r2SCAN gives the point defect $\mathrm{Pt_{Ge}}$ in germanium-I (in its lowest form at each charge) (remark: the spin is unsure) an algebraically smallest eigenvalue of P$_{ij}$, the elastic dipole tensor, in the 0 charge state (positive if the crystal expands) of -4.3 eV, an intermediate eigenvalue of the elastic dipole tensor in charge state 0 (positive for lattice expansion) of -4.3 eV and a P$_1$ in the 0 charge state (elastic dipole principal values ordered P$_1$ ≥ P$_2$ ≥ P$_3$, positive for dilatation of the crystal) of 7.0 eV.
DD-r²SCAN gives $\mathrm{C_{Si}}$-$\mathrm{C_{Si}}$ in 4H-silicon carbide (in its lowest form at each charge) (remark: not checked against measurements) a lowest eigenvalue of the elastic dipole tensor in charge state +2, with the Fermi level at the VBM (positive for lattice expansion) of -33.8 eV, a P$_2$ (principal elastic dipole components ordered P$_1$ ≤ P$_2$ ≤ P$_3$, positive = expansive), q = +2, E$_F$ = E$_{VBM}$ of -24.4 eV and a maximum principal elastic dipole, charge +2, E$_F$ − E$_{VBM}$ = 0 (positive for expansion) of -7.2 eV.
HSE06 gives $\mathrm{Ti_{Al}}$-$\mathrm{Hf_{Al}}$ in wurtzite aluminum nitride (in its lowest form at each charge) (remark: not checked against measurements) an algebraically smallest eigenvalue of P$_{ij}$, the elastic dipole tensor, in the 0 charge state (positive if the crystal expands) of 14.2 eV, an intermediate eigenvalue of the elastic dipole tensor in charge state 0 (positive for lattice expansion) of 17.4 eV and a P$_1$ in the 0 charge state (elastic dipole principal values ordered P$_1$ ≥ P$_2$ ≥ P$_3$, positive for dilatation of the crystal) of 24.9 eV.
HSE06 gives $\mathrm{Zn_{Ga}}$-$\mathrm{Ca_{Ga}}$ in wurtzite gallium nitride (space group No. 186) (in its lowest form at each charge) (remark: not checked against measurements) a lowest eigenvalue of the elastic dipole tensor in charge state -1, with the Fermi level at the VBM (positive for lattice expansion) of 13.3 eV, a P$_2$ (principal elastic dipole components ordered P$_1$ ≤ P$_2$ ≤ P$_3$, positive = expansive), q = -1, E$_F$ = E$_{VBM}$ of 16.6 eV and a maximum principal elastic dipole, charge -1, E$_F$ − E$_{VBM}$ = 0 (positive for expansion) of 17.0 eV.
DD-r²SCAN predicts that $\mathrm{S_{O}}$-$\mathrm{Al_{Hf}}$ in monoclinic hafnia (space group No. 14) (in its lowest form at each charge) (remark: not checked against measurements) has a lowest eigenvalue of the elastic dipole tensor in charge state +3, with the Fermi level at the VBM (positive for lattice expansion) of -7.0 eV, a P$_2$ (principal elastic dipole components ordered P$_1$ ≤ P$_2$ ≤ P$_3$, positive = expansive), q = +3, E$_F$ = E$_{VBM}$ of 9.3 eV and a maximum principal elastic dipole, charge +3, E$_F$ − E$_{VBM}$ = 0 (positive for expansion) of 12.3 eV.
r2SCAN gives $\mathrm{F_{i}}$-$\mathrm{Ti_{Zr}}$ in baddeleyite (zirconium dioxide) (in its lowest form at each charge) (remark: the supercell may bias an open shell's anisotropy; not checked against measurements) a lowest eigenvalue of the elastic dipole tensor in charge state -2, with the Fermi level at the VBM (positive for lattice expansion) of -2.7 eV, a P$_2$ (principal elastic dipole components ordered P$_1$ ≤ P$_2$ ≤ P$_3$, positive = expansive), q = -2, E$_F$ = E$_{VBM}$ of 0.4 eV and a maximum principal elastic dipole, charge -2, E$_F$ − E$_{VBM}$ = 0 (positive for expansion) of 4.1 eV.
DD-r²SCAN gives $\mathrm{O_{i}}$-$\mathrm{La_{Al}}$ in sapphire (aluminum oxide) (in its lowest form at each charge) (remark: the supercell may bias an open shell's anisotropy; not checked against measurements) a lowest eigenvalue of the elastic dipole tensor in charge state +1, with the Fermi level at the VBM (positive for lattice expansion) of 37.1 eV, a P$_2$ (principal elastic dipole components ordered P$_1$ ≤ P$_2$ ≤ P$_3$, positive = expansive), q = +1, E$_F$ = E$_{VBM}$ of 45.2 eV and a maximum principal elastic dipole, charge +1, E$_F$ − E$_{VBM}$ = 0 (positive for expansion) of 57.7 eV.